Formula & Symmetry & System & Theory & Remark & Result \\
\hline
Si-Si bond cleavage in Si(SiH$_{3}$)$_{2}$(OH)-SiH$_{3}$ (a cluster model of silicon) by OH⁻ in aqueous solution & - & plus 3 explicit H2O, etchant conc. 1 M, proceeding associatively & LC-ωPBE-D3(BJ)/SMD//B3LYP-D4 & this method missed its lab check & Gibbs energy ΔG of the post-reactive complex relative to the reactants at infinite separation (25 °C) -78.9 kJ/mol \\
pseudomorphic Ag overlayer on single-layer MoS$_{2}$ & - & - & rev-vdW-DF2 & the same calculation in r2SCAN+rVV10 missed its lab check on wetting & differential formation energy per atom of monolayer 1, unstrained bulk metal reference (wetting if negative) 0.79 eV; incremental formation energy per atom of layer 2 vs. unstrained bulk metal 0.15 eV; incremental formation energy per atom of layer 3 vs. unstrained bulk metal 0.01 eV; first-monolayer wetting energy per unit area relative to the bulk metal (negative = wetting) 1.46 J/m2; binding energy per atom of the first monolayer relative to free atoms (positive = bound) 1.98 eV \\
polar orthorhombic (Pca21) HfO2 with Gd on 12.5% of the cation sites and Nb on 12.5% of the cation sites & - & stress-free, one quasi-random Hf24Gd4Nb4O64 cell, uniform polarization reversal with oxygen crossing the cation planes, through Pbcm & HSE06 on r²SCAN+rVV10 geometries & not checked against measurements & ferroelectric switching barrier 158.3 meV per formula unit \\
diamond cubic Si & Fd-3m & S on Si's site next to S on Si's site, charge 0 & r²SCAN & such values missed their lab check; one k-point can split like atoms by about 0.3 eV; the frozen core may make Si's shifts 10 to 20% too large & mean initial-state Si 2p binding energy shift of 6 atoms at 3.1 Å from the defect centre, relative to the pristine crystal 0.70 eV; mean initial-state Si 2p binding energy shift of 4 atoms at 4.0 Å from the defect centre, relative to the pristine crystal 0.15 eV; mean initial-state Si 2p binding energy shift of 6 atoms at 4.9 Å from the defect centre, relative to the pristine crystal 0.01 eV \\
product complex of the gas-phase abstraction Ru(CH2CHCHCH2)(PhEt) + OH → Ru(cyclo[C(CHCH3)CHCHCHCHCH])(CH2CHCHCH2) + H2O & - & doublet; PhEt: ethylbenzene & ωB97X-D3(BJ) & - & entropy with respect to the infinitely separated reactants (298 K, 1 bar) -109.5 J/(mol K); Σq_Hirshfeld (atoms of reactant 1) 0.17 e; summed atomic spin populations Σρ_spin of the reactant 1 fragment 1.00 \\
Ir & Fm-3m & randomly placed interstitial N atoms, 2.9 per 100 lattice sites, atoms at rest, averaged over directions & r²SCAN + Kubo-Greenwood on PBEsol geometries & not checked against measurements & ρ$_{0}$ 12.5 μΩ-cm; ratio of residual resistivity ρ$_{0}$ to defect content 4.3 μΩ cm per % of sites \\
ordered Hf$_{0.5}$Zr$_{0.5}$O$_{2}$ & Pc & vacancy on the O sublattice (VO), ordered alloy, lowest-energy configuration for each charge state & r²SCAN & its two charges lie on unlike sites or axes; not checked against measurements & transition level ε(2+/+) measured from the VBM 2.91 eV; pressure derivative of the (+2/+1) level position above the valence-band maximum -13 meV/GPa; pressure coefficient of E$_{C}$ − ε(+2/+1) 26 meV/GPa \\
the second intermediate in the aqueous cleavage of the Si-Ge bond of Si(OH)3-GeH3 (a cluster model of SiGe) by HF & - & 3 further explicit waters, etchant at 1 mol/L, associative path; at this point: with the bond broken and a new group on the center & B3LYP-D4/C-PCM & - & Si-Ge bond distance (bond to the leaving group) 4.297 Å; new Si–F bond length 1.607 Å; angle between the newly bound group and the leaving group at the reaction center 151 degrees \\
hcp Ru & - & substitutional S impurity (SRu) & RPBE & the same calculation in PBEsol missed its lab check & relaxation volume ΔV$_{rel}$ 1.8 Å³; slope of the defect formation energy versus biaxial strain in the (001) plane (tensile positive) -2 meV/%; strain coefficient of the formation energy for uniaxial stress along [100], tension positive -1 meV/% \\
BF$_{3}$ on partially silylated alpha-cristobalite SiO$_{2}$(101) with 2.4 OSiMe3 and 2.4 OH per nm² & - & intact molecule, surface coverage 0.61 nm^-2 & HSE06-D3//r²SCAN+rVV10 & not checked against measurements; distant slab atoms move, so it may depend on the cell's size; one of several forms of this termination & energy of adsorption, negative when adsorption is favorable -0.50 eV \\
NTa$_{2}$ & P$\bar{3}$1m & O hopping between interstitial positions, direction of highest diffusivity, in the (001) plane, exposed to O$_{2}$ at 1 bar, treated as a dilute solid solution with no compound precipitation & PBEsol + harmonic transition-state theory on rescaled r²SCAN geometries and vibrations & not checked against measurements; beyond the dilute limit, so only a formal value & base-10 logarithm of the permeability in atoms per meter per second at 100 °C 21.8; base-10 logarithm of the permeability in atoms per meter per second at 400 °C 19.8; base-10 logarithm of the permeability in atoms per meter per second at 800 °C 18.9 \\
underdense amorphous InGaZnO$_{4}$ of density 5.24 g/cm³ & - & Ga atom (with a share of the trapped electrons; neighbours O at 1.85, 1.96 and 2.06 Å; nearest metal Zn at 2.41 Å; 1.71 Å from the defect) at an O vacancy (charge 0; the missing O was bonded to 2 Ga and 1 Zn; nearest metals Ga at 1.7 Å, Ga at 1.8 Å, Zn at 1.9 Å, Zn at 2.9 Å and Zn at 3.6 Å) & r²SCAN & not checked against measurements; a learned potential made the glass; with the core hole its sign may differ & Ga 1s binding energy shift in the initial-state approximation, relative to the Ga mean in the pristine film 0.03 eV; initial-state Ga 1s core-level binding energy shift relative to the same atom in the defect-free structure -0.03 eV \\
OSG network (SiCOH) of composition Si$_{30}$C$_{10}$O$_{55}$H$_{30}$ with a third as many CH3 groups as silicon atoms & - & reaction Si-O + HCl → Si-Cl + H-O of one molecule with one Si-O bond, one typical bond, r = 1.62 Å, θ(Si–O–Si) = 137°, nearest neighbors of attacked Si: 4 O, of leaving O: 2 Si & r²SCAN+rVV10 & not checked against measurements; the glass is a bond-switching model & pre-reaction complex (PRC) formation energy from the free gas molecule and the empty glass host -0.18 eV \\
clean platinum (111) surface & - & reaction Hf(OtBu)4 → Hf(OtBu)3* + OtBu* (Hf(OtBu)4 = tetrakis(tert-butoxo)hafnium), 1.67 nm² surface unit cell & r²SCAN+rVV10 & not checked against measurements; its electronic state is in doubt & reaction energy before product desorption, relative to the separated reactants -2.73 eV \\
Ti-doped polar orthorhombic Hf$_{0.5}$Zr$_{0.5}$O$_{2}$ (Pca2₁) with Ti on 3.12% of cation sites & - & stress-free, one Zr$_{16}$Hf$_{15}$TiO$_{64}$ SQS, monodomain, 1 = long axis, 3 = polarization direction with fluorite as the nonpolar reference & DFT-LDA & not checked against measurements & piezoelectric stress constant e33 -1.66 C/m2; piezoelectric stress constant e31 -1.42 C/m2; piezoelectric stress constant e32 -1.63 C/m2; piezoelectric stress constant e15 -0.23 C/m2; piezoelectric stress constant e24 0.77 C/m2 \\
an isolated pair of neutral Cl and Os atoms & - & lowest electronic state found, spin-unrestricted & scalar-relativistic Hartree-Fock & unlike r2SCAN's & net unpaired electron count at an internuclear distance of 1.1 Å 3; net unpaired electron count at an internuclear distance of 1.4 Å 3; net unpaired electron count at an internuclear distance of 2 Å 5 \\
Ge$_{2}$LaRh$_{2}$ & I4/mmm & r2SCAN lattice parameters and atomic positions & r²SCAN+SOC & - & average carrier speed at the Fermi level 5.40 ×10⁵ m/s \\
hydroxylated α-Al2O3(0001), with 15.3 bridging OH per nm² & - & C atom (in C4H10AlO; bonded to H, O and 2 C) of the adsorbed product of the step O-H* + AlMe2(OiPr) → O-AlMe(OiPr)* + CH4, coverage 0.73 per nm² & r²SCAN on r²SCAN+rVV10 geometries & the product may have lower forms & net Bader charge of the carbon atom in the ground state 0.60 e; QTAIM charge of C in the presence of the core hole, including the hole's charge -0.51 e; ΔN$_{Bader}$ of the adsorbate (core-hole state minus ground state, overestimates charge transfer) 0.09 \\
rutile O$_{2}$Sn & P4$_{2}$/mnm & substitutional Fe on the Sn site (FeSn), charge +1, spin 3/2, about D2h symmetry, nucleus: Sn with 6 O at 2.05 to 2.15 Å, 3.72 Å from the atom with the most spin, mean of 4 alike & HSE & the ground state is unsure & atomic spin population (Voronoi partitioning) 0.002 electrons; integrated s spin density inside the atomic PAW sphere 0.002 electrons; p contribution to the site's PAW-sphere spin magnetisation 0.001 electrons; d-orbital spin population in the atom's PAW sphere -0.001 electrons \\
4H-CSi & - & substitutional Fe on the C site (FeC), 4H, C(k) site, q = 0, Fe relaxes off-site to a geometry resembling Fe_i–V_C, direction-averaged & r²SCAN + T-matrix and Boltzmann transport & this method missed its lab check & defect concentration giving Δκ$_{L}$/κ$_{L}$,0 = −10% at 300 K 1.8e+18 cm⁻³; defect concentration giving Δκ$_{L}$/κ$_{L}$,0 = −50% at 300 K 3.6e+19 cm⁻³ \\
reaction MoOCl4(g) + 1/2 (CH3)3CNH2(g) → Mo(s) + 1/2 CH3CN(g) + CO(g) + 4 HCl(g) & - & - & RPBE//rev-vdW-DF2 & this method missed its lab check, putting depositions too far uphill & reaction energy (electronic) 3.48 eV; ΔG at 200 °C with each gas at 1 bar 0.28 eV; ΔG at 300 °C with each gas at 1 bar -0.29 eV; ΔG at 400 °C with each gas at 1 bar -0.85 eV \\
one Zn atom on free-standing pristine monolayer GaS & - & where it lands, in a periodic sheet of 64 atoms & r²SCAN+rVV10 & - & energy of the highest occupied state referenced to the atom-side vacuum level -5.98 eV; ε$_{LUMO}$ relative to E$_{vac}$ on the atom's side -3.72 eV \\
(10$\bar{1}$0) face of AlN with all outermost Al singly NH$_{2}$-terminated and all outermost N singly H-terminated & - & reaction N-H* + GaMe3 → N-GaMe2* + CH4 (first ligand exchange), 0.93 nm² surface cell & r²SCAN+rVV10 & this method missed its lab check on barriers & energy barrier relative to the adsorbed reactants 1.40 eV; TS energy relative to isolated reactants 0.31 eV; ΔE‡_rev (adsorbed products → TS) 1.08 eV \\
bond cleavage in gaseous ZnClBr⁻ yielding ZnBr⁻ and a neutral Cl atom & - & - & ωB97M-V//ωB97X-D3(BJ) & not checked against measurements & 0 K dissociation energy 3.29 eV \\